First-principles data

Compound, Symmetry, Case, Method, Remark, Result
Sn_Se substitutional impurity in free-standing monolayer SnSe with a puckered honeycomb lattice, -, -, dielectric-dependent range-separated hybrid r2SCAN, one charge is never the lowest in HSE06 (negative U); a charge is only barely stable; such values missed their lab check, ε(+1/0) − Ev 0.59 eV; Ec − ε(+1/0) 1.60 eV; position of the +1/0 defect transition level relative to E_vac -4.49 eV
zinc telluride ZnTe, -, Crᵢ defect, DFT-HSE06, "a lower state may be missing; spin-orbit coupling matters here, and is left out; less sure for a partly filled d or f shell; a charge may not be stable; this method missed its lab check", ε(+2/+1) − Ev 0.16 eV; Ec − ε(+2/+1) 2.16 eV
Mg on Ga's site in free-standing monolayer GaS, -, -, r2SCAN+rVV10, such values missed their lab check, ε(+1/0) − Ev 0.36 eV; Ec − ε(+1/0) 2.45 eV; position of the +1/0 defect transition level relative to E_vac -6.13 eV; ε(0/−1) − Ev 1.11 eV; Ec − ε(0/−1) 1.69 eV; position of the 0/-1 defect transition level relative to E_vac -5.38 eV
Ge_ad on free-standing puckered single-layer GeSe, -, -, r2SCAN+rVV10, the same atoms are lower as another defect; such values missed their lab check, ε(+1/0) − Ev 0.35 eV; Ec − ε(+1/0) 1.26 eV; position of the +1/0 defect transition level relative to E_vac -4.64 eV; ε(0/−1) − Ev 1.45 eV; Ec − ε(0/−1) 0.16 eV; position of the 0/-1 defect transition level relative to E_vac -3.54 eV
cubic Sc₂O₃, No. 206, "Sb_Sc defect, 8a site, CN = 6 (O), d_avg = 2.12 Å", G0W0 from r2SCAN + r2SCAN relaxation energies, the host's gap may be too narrow; not converged with the cell's size; not checked against measurements, ε(+2/0) − Ev 3.72 eV
"an extra Na atom in amorphous SiO2 of ordinary density, built by bond switching", -, mean over cells' lowest sites, PBEsol on r2SCAN geometries, not checked against measurements; the glass is a bond-switching model; charge or spin leaves the guest in some cells, ε(+1/0) − Ev 5.17 eV
Li adatom on free-standing monolayer 2H-WSe₂, -, -, r2SCAN+rVV10 + SOC, depends on the cell's size; a carrier spreads over the cell; such values missed their lab check, ε(+1/0) − Ev 1.02 eV; Ec − ε(+1/0) 0.39 eV; position of the +1/0 defect transition level relative to E_vac -4.07 eV; ε(0/−1) − Ev 1.80 eV; Ec − ε(0/−1) -0.39 eV; position of the 0/-1 defect transition level relative to E_vac -3.29 eV
4H-SiC, -, "Au_Si defect, lattice site of multiplicity 2 and Wyckoff letter b, bonded to 4 C, bond lengths averaging 1.89 Å", DD-RSH-CAM, "spin-orbit coupling matters here, and is left out; less sure for a partly filled d or f shell", ε(+1/0) − Ev 0.63 eV; Ec − ε(+1/0) 2.70 eV; ε(0/−1) − Ev 1.71 eV; Ec − ε(0/−1) 1.63 eV; ε(−1/−2) − Ev 2.34 eV; Ec − ε(−1/−2) 1.00 eV
Si2CN4, Aea2, interstitial H, DFT-HSE06, a lower state may be missing; the host's gap may be too narrow, ε(+1/−1) − Ev 2.81 eV; Ec − ε(+1/−1) 3.00 eV
HfSiO₄, No. 141, H_O defect, DFT-HSE06, the carriers may be the host's own; the host's gap may be too narrow; this method missed its lab check, ε(+1/−1) − Ev 5.57 eV; Ec − ε(+1/−1) 1.64 eV
interstitial Al atom in a-SiOₓ (x = 1.75), -, mean over the most stable site of each cell, r2SCAN+rVV10 on r2SCAN geometries, not checked against measurements; the glass is a bond-switching model, ε(+3/+1) − Ev 0.19 eV; ε(+1/0) − Ev 2.86 eV
monoclinic HfO2, P21/c, "interstitial Mo, net spin 1 μB at charge -1 and 0 μB at charge -2", DFT-HSE06, -, ε(−1/−2) − Ev 5.30 eV; Ec − ε(−1/−2) 0.42 eV
indium phosphide InP, -, Zr_In defect, DD-RSH-CAM, less sure for a partly filled d or f shell; this method missed its lab check, ε(+1/0) − Ev 1.44 eV; Ec − ε(+1/0) 0.01 eV
2H-WS₂, -, P_S defect, r2SCAN+rVV10 with HSE06 band edges + a hydrogenic model with r2SCAN's band mass, this method missed its lab check, ε(0/−1) − Ev 0.09 eV; Ec − ε(0/−1) 1.49 eV
an adatom of Ti on the S face on free-standing monolayer WSSe (Janus 2H), -, -, dielectric-dependent range-separated hybrid r2SCAN, such values missed their lab check, ε(+2/+1) − Ev 0.56 eV; Ec − ε(+2/+1) 2.21 eV; position of the +2/+1 defect transition level relative to E_vac -5.56 eV; ε(+1/0) − Ev 1.27 eV; Ec − ε(+1/0) 1.49 eV; position of the +1/0 defect transition level relative to E_vac -4.84 eV
interstitial O in amorphous In-Ga oxide (In:Ga = 2:1), -, "at a site where it rests at charge 0 as a peroxide ion, with O bonded to Ga at 2.14 Å, In at 2.24 Å, In at 2.44 Å, and O bonded to Ga at 2.05 Å, In at 2.23 Å, In at 2.40 Å, In at 2.63 Å", DFT-r2SCAN, "a learned potential made the glass; not checked against measurements, and a related check on crystals missed; one site in one model", ε(0/−2) − Ev 0.49 eV